Crystal  Symmetry  Case  Functional  Result
(110)-oriented tetragonal NZr<sub>2</sub> surface  P4<sub>2</sub>/mnm  -  BEEF-vdW, on RPBE's structures  adsorption energy of O by BEEF-vdW -3.21 eV
(110)-oriented cubic CoMn surface  Pm-3m  -  BEEF-vdW, on RPBE's structures  adsorption energy of O by BEEF-vdW -1.05 eV
YAg2In  Fm-3m  (110) surface  BEEF-vdW, on RPBE's structures  adsorption energy of O by BEEF-vdW -2.37 eV
Sr2Cu3O5  Cmmm  (111) surface  BEEF-vdW, on RPBE's structures  adsorption energy of O by BEEF-vdW 1.58 eV; adsorption energy of OH by BEEF-vdW -0.28 eV; adsorption energy of O less that of OH by BEEF-vdW 1.86 eV
1T-TiTe2  P-3m1  (0001) surface  BEEF-vdW, on RPBE's structures  adsorption energy of O by BEEF-vdW 0.22 eV; adsorption energy of OOH by BEEF-vdW 4.53 eV; adsorption energy of O less that of OOH by BEEF-vdW -4.31 eV
(0001)-oriented rhombohedral PtS surface  R-3m  -  BEEF-vdW, on RPBE's structures  adsorption energy of O by BEEF-vdW 1.14 eV; adsorption energy of OOH by BEEF-vdW 4.17 eV; adsorption energy of O less that of OOH by BEEF-vdW -3.02 eV
(110)-oriented cubic Co<sub>2</sub>InSn surface  Fm-3m  -  BEEF-vdW, on RPBE's structures  adsorption energy of O by BEEF-vdW 0.06 eV
Fe2CoAl  Immm  (112) surface  BEEF-vdW, on RPBE's structures  adsorption energy of O by BEEF-vdW -0.80 eV; adsorption energy of C by BEEF-vdW 1.44 eV; adsorption energy of C less that of O by BEEF-vdW 2.24 eV
Fe2Si  P-3m1  (0001) surface  BEEF-vdW, on RPBE's structures  adsorption energy of O by BEEF-vdW -0.45 eV
PdSe  R-3m  (0001) surface  BEEF-vdW, on RPBE's structures  adsorption energy of O by BEEF-vdW 1.82 eV; adsorption energy of OOH by BEEF-vdW 4.07 eV; adsorption energy of O less that of OOH by BEEF-vdW -2.26 eV
(111)-oriented Cr23C6-type Al<sub>3</sub>B<sub>6</sub>Co<sub>20</sub> surface  -  -  BEEF-vdW, on RPBE's structures  adsorption energy of O by BEEF-vdW -0.95 eV
(110)-oriented cubic AlCo<sub>2</sub>Ge surface  Fm-3m  -  BEEF-vdW, on RPBE's structures  adsorption energy of O by BEEF-vdW -0.49 eV
(211)-oriented tetragonal BCo<sub>2</sub> surface  I4/mcm  -  BEEF-vdW, on RPBE's structures  adsorption energy of O by BEEF-vdW -0.64 eV
(112)-oriented tetragonal Co<sub>4</sub>Fe<sub>3</sub>Ge surface  P4/mmm  -  BEEF-vdW, on RPBE's structures  adsorption energy of O by BEEF-vdW -0.64 eV
(112)-oriented tetragonal Al<sub>2</sub>GeHf surface  I4/mmm  -  BEEF-vdW, on RPBE's structures  adsorption energy of O by BEEF-vdW -1.69 eV
(100)-oriented tetragonal Co<sub>5</sub>FeGa<sub>2</sub> surface  P4/mmm  slab: large  BEEF-vdW, on RPBE's structures  adsorption energy of O by BEEF-vdW -0.36 eV